Task: estimate the DFT (LDA) result for GeSi2 [I-4m2, tetragonal].
Answer: mean atomic volume 20.5 A^3/atom